Q: What does GGA-PBEsol give for Li2TlAsI6 in R-3?
A: The elastic stiffness c13 is 7.20 GPa, the elastic stiffness c33 is 15.57 GPa, the elastic stiffness c44 is 7.26 GPa, the Poisson's ratio from the Hill-averaged bulk and shear moduli is 0.246, the longitudinal sound velocity vl (polycrystalline) is 2.202 km s⁻¹ and the polycrystalline transverse sound velocity is 1.279 km s⁻¹.

Task: estimate the DD-r²SCANH result for a Te dopant on a Se site (TeSe) (site 2 of 3) in Ba₆SSe₅ in C2/m, monoclinic (sublattice concentration 1/15).
Answer: computed largest gap near EF 3.484 eV and computed energy of the lowest unoccupied state relative to the highest occupied state 3.484 eV

Task: estimate the mBEEF result for Na₂LiRhH₆ in Fm3̄m, cubic.
Answer: formation enthalpy -0.43 eV/atom

Q: What does SG4 give for the (110) surface of CaMg2Y3 in P4/mmm (10.6 Å film)?
A: The work function Φ is 3.19 eV.

Task: estimate the GGA-PBEsol result for neutral O in an interstitial position (Oᵢ) in MgIrP in P31m, trigonal (pure-element reservoirs, 27-atom supercell).
Answer: formation energy E_f 0.04 eV

Task: estimate the HISS result for a Cu dopant on a Mg site (CuMg) in Mg₄Rh₇As₆ in Im3̄m, cubic (sublattice concentration 1/8).
Answer: density of states within about 0.4 eV of the Fermi energy 0.237 states/eV per atom

Q: What does HSE06 hybrid DFT give for La3Rh2Pt7 in C2/m?
A: The density of states within about 0.4 eV of the Fermi energy is 0.521 states/eV per atom.

Task: estimate the r2SCAN meta-GGA result for Rh₄Al₃GaGe₂ in Cm, monoclinic.
Answer: Ga–neighbour distance averaged over the 11 closest atoms 2.788 Å and Al–neighbour distance averaged over the 11 closest atoms 2.770 Å

Q: What does GGA-PBEsol give for neutral antisite Co on the Ge sublattice (CoGe) (site 1 of 4) in Co₃NiGe₈ in C2, monoclinic (supercell size: 36 atoms)?
A: The density of states within about 0.4 eV of the Fermi energy is 0.492 states/eV per atom, the DOS spin polarization near EF is -11.22 %, the total magnetic moment per cell is 1.926 μB and the highest spin magnetic moment among all atomic sites is 1.274 μB.

Q: What does HISS give for CaPd₄Bi₂ in P4₂/mnm, tetragonal?
A: The density of states within about 0.4 eV of the Fermi energy is 0.375 states/eV per atom.

Q: What does TM give for Ca₂Pd₆Sn in P3̄m1, trigonal (remark: doubtful: it includes the strain energy of another functional's geometry)?
A: The formation enthalpy is -0.51 eV/atom.

Q: What does DFT-LDA give for the (001) surface plane of GaAl₂PAs₂ in Immm, orthorhombic (22.7-Å-thick slab) (remark: doubtful: it includes the strain energy of another functional's geometry)?
A: The surface energy σ is 0.87 J/m2.

Q: What does GGA-PBEsol give for the (0001) surface of Au2Bi3 in P63/mmc (6.7 Å film)?
A: The surface energy σ is 0.54 J/m2.

Task: estimate the rVV10 result for a Bi dopant on a Sb site (BiSb) (3-fold site) in YSb₄Te₇ in P3̄m1, trigonal (sublattice concentration 1/12).
Answer: substitution energy E_sub -0.23 eV

Task: estimate the PBEsol+DMFT result for the (100) surface plane of LiFeO₃ in Pnna, orthorhombic (9.5-Å-thick slab) (remark: not the ground state).
Answer: largest screened d-shell local moment in the paramagnetic phase 2.829 μB and maximum instantaneous local moment of a d shell 3.095 μB

Task: estimate the rVV10 result for Cl substituting for F (site 2 of 6) in BaRh2F12 in P-1 (1 in 24).
Answer: total magnetic moment per cell 8 μB and highest spin magnetic moment among all atomic sites 0.980 μB

Task: estimate the rVV10 result for a sheet of CuZnBi in Cmcm (2 layers) (remark: doubtful).
Answer: work function Φ 4.10 eV

Task: estimate the r2SCAN meta-GGA result for V₄Pd₃AuNi₁₆ in P4̄3m, cubic.
Answer: crystal density 9.827 g cm⁻³, average nearest-neighbour interatomic distance 2.435 Å, unit cell dimension a 6.545 Å, Pd–neighbour distance averaged over the 16 closest atoms 2.738 Å and Au–neighbour distance averaged over the 16 closest atoms 2.762 Å

Task: estimate the BEEF-vdW result for the (010) surface plane of Sc₅SnTe₅ in C2/m, monoclinic (8.7-Å-thick slab).
Answer: work function Φ 4.06 eV

Task: estimate the DFT-LDA result for a Pt dopant on a Pd site (PtPd) (10-fold site) in Ti₃Co₂Pd₂As₄ in Pm, monoclinic (sublattice concentration 1/6) (remark: doubtful: it includes the strain energy of another functional's geometry).
Answer: substitution energy E_sub 0.14 eV

Q: What does HSE06 hybrid DFT give for a neutral missing As atom (VAs) (site 4 of 4) in Ga₄Al₃As₇ in C2, monoclinic (supercell size: 56 atoms)?
A: The computed largest gap near EF is 0.948 eV and the computed energy of the lowest unoccupied state relative to the highest occupied state is 0.000 eV.

Q: What does HSE06 hybrid DFT give for a C dopant on a P site (CP) in Ca₂Cu₄Si₃P in P4mm, tetragonal (sublattice concentration 1/4)?
A: The density of states within about 0.4 eV of the Fermi energy is 0.207 states/eV per atom.

Task: estimate the DFT-LDA result for a sheet of Cu2VS4 in P-42m (1 layer).
Answer: cleavage energy Ecl 0.30 J/m2

Task: estimate the PBEsol+D3(BJ) result for neutral antisite Sn on the Se sublattice (SnSe) in K₂SnSeTe in P1̄, triclinic (supercell size: 30 atoms) (remark: doubtful).
Answer: computed largest gap near EF 0.414 eV